Computed values

Formula	Symmetry	Case	observed	Functional	Mean electron mass [electron masses]
lead zirconium titanium oxide Pb₃ZrTi₂O₉	Cmmm	external pressure of 8 GPa	-	r²SCAN+rVV10	0.72
brookite titanium(IV) oxide	Pbca	ε = -3% along [001], all other strain components zero	unstrained TiO2 (anatase, I41/amd): electron mass = 1 m_e (smallest effective mass, slightly oxygen-deficient)	DFT (PBE)	1.49